Crystal & Symmetry & Case & Theory & Remark & Surface energy σ [J m⁻²] & measured \\
\hline
cubic Au$_3$Li & Pm$\bar{3}$m, #221 & (111) surface plane, slab thickness = 6.9 Å & PBE & doubtful: it includes the strain energy of another functional's geometry & 0.8 & - \\
tetragonal CoSn$_2$ (cobalt distannide) & I4/mcm, #140 & (101) surface plane, slab thickness = 8.3 Å & MACE-MPA-0 (machine-learned potential) & - & 0.8 & - \\
orthorhombic AlGa$_4$Sb$_5$ & Imm2, #44 & (100) surface plane, slab thickness = 4.3 Å & PBEsol & - & 0.5 & - \\
bcc niobium & - & (111) surface plane, slab thickness = 3.8 Å & r²SCAN & doubtful: it includes the strain energy of another functional's geometry & 2.5 & Nb (Im-3m): mean surface energy 2.1 J/m² (high temperature, printed temperature unit doubtful) \\
rhombohedral AsBBiIn & R3m, #160 & (11$\bar{2}$0) surface plane, slab thickness = 8.3 Å & r²SCAN & doubtful: it includes the strain energy of another functional's geometry & 0.5 & - \\
wurtzite copper hydride & - & (10$\bar{1}$0) surface plane, slab thickness = 12.2 Å & PBEsol & - & 0.6 & - \\
Cu2InAlO4 & P-3m1 & (10-10) surface, 13.3 Å film & MACE-MPA-0 (machine-learned potential) & - & 0.4 & - \\
hcp nickel & P6$_3$/mmc, #194 & (0001) surface plane, slab thickness = 4.1 Å & PBE & - & 1.8 & Ni (Fm-3m): mean surface energy 1.86 J/m² (in ultra high vacuum or helium) \\
NiAs-type chromium monotelluride & P6$_3$/mmc, #194 & (10$\bar{1}$0) surface plane, slab thickness = 14.0 Å & PBEsol & - & 0.6 & - \\
orthorhombic Mo$_4$Ta & Fmmm, #69 & (010) surface plane, slab thickness = 9.1 Å & SevenNet-l3i5 (machine-learned potential) & - & 2.4 & - \\
trigonal Hg$_2$SeTe & P3m1, #156 & (11$\bar{2}$0) surface plane, slab thickness = 9.1 Å & WC & doubtful: it includes the strain energy of another functional's geometry & 0.1 & - \\
orthorhombic GaIn$_2$P$_3$ & Imm2, #44 & (010) surface plane, slab thickness = 12.1 Å & PET-OMAD-S (machine-learned potential) & - & 0.7 & - \\
rock-salt titanium carbide & Fm$\bar{3}$m, #225 & (110) surface plane, slab thickness = 12.3 Å & PET-OMAD-S (machine-learned potential) & - & 3.9 & TiC (Fm-3m): mean surface energy 1.19 J/m² (polycrystal) \\
AlB2-type TaB2 & P6/mmm & (11-20) surface, 9.3 Å film & PET-OMat-S (machine-learned potential) & - & 2.5 & - \\
Li & Fm-3m & (001) surface, 8.6 Å film & MEAM (force field) & - & 0.4 & - \\
rutile-type palladium(II) fluoride & P4$_2$/mnm, #136 & (100) surface plane, slab thickness = 7.2 Å & vdW-DF-cx & doubtful: it includes the strain energy of another functional's geometry & 0.7 & - \\
tetragonal Co$_2$Fe$_2$NiPt & P4/mmm, #123 & (110) surface plane, slab thickness = 4.1 Å & PBE & - & 1.9 & - \\
TiMoN2 & P-6m2 & (11-20) surface, 4.3 Å film & PBE & - & 2.6 & - \\
orthorhombic CoMnP & Pnma, #62 & (010) surface plane, slab thickness = 3.4 Å & r²SCAN & doubtful: it includes the strain energy of another functional's geometry & 2.1 & - \\
MnIrSi & Pnma & (010) surface, 7.7 Å film & PBE & - & 2.2 & - \\
rhombohedral CIn$_2$S & R3m, #160 & (11$\bar{2}$0) surface plane, slab thickness = 5.8 Å & PBE & - & 0.8 & - \\
MgZn3O4 & Amm2 & (010) surface, 3.8 Å film & MACE-MPA-0 (machine-learned potential) & doubtful: the cell's symmetry or starting geometry may have kept it from a lower structure & 2.3 & - \\
KLiAu2S2 & Amm2 & (010) surface, 14.7 Å film & PBE & doubtful: the cells may differ in a second way, such as a distortion that only some of them made, so their differences needn't come from the stated change & 0.0 & - \\
zinc-blende cadmium oxide & - & (110) surface plane, slab thickness = 5.4 Å & PBEsol & - & 0.8 & CdO (Fm-3m): mean surface energy 0.5 J/m² (rough surface enthalpy from heat of dissolution of powder, heat of solution calorimetry) \\
CuPt-ordered AsGa$_2$P & - & (11$\bar{2}$0) surface plane, slab thickness = 6.0 Å & PET-OMAD-S (machine-learned potential) & - & 0.7 & - \\
monoclinic CoGeNiSi & P2$_1$, #4 & (100) surface plane, slab thickness = 13.7 Å & PBE & - & 1.1 & - \\
rhombohedral NiAl$_3$ (nickel trialuminide) & R$\bar{3}$m, #166 & (11$\bar{2}$0) surface plane, slab thickness = 7.1 Å & EAM (force field) & - & 1.3 & - \\
IrPtGeSi & P21/m & (010) surface, 7.2 Å film & CHGNet 0.3.0 (machine-learned potential) & - & 0.8 & - \\
wurtzite copper(I) chloride & P6$_3$mc, #186 & (10$\bar{1}$0) surface plane, slab thickness = 13.3 Å & MACE-MPA-0 (machine-learned potential) & - & -0.1 & - \\
tetragonal NiRu & P4/mmm, #123 & (110) surface plane, slab thickness = 5.4 Å & r2SCAN+rVV10 & doubtful: it includes the strain energy of another functional's geometry & 3.1 & - \\
monoclinic HfZrO$_4$ (HZO) & P2$_1$, #4 & (100) surface plane, slab thickness = 5.0 Å & SevenNet-l3i5+D3(BJ) (machine-learned potential) & - & 1.7 & - \\
trigonal Ni$_2$Pd & P$\bar{3}$m1, #164 & (11$\bar{2}$0) surface plane, slab thickness = 4.0 Å & PBE & - & 1.8 & - \\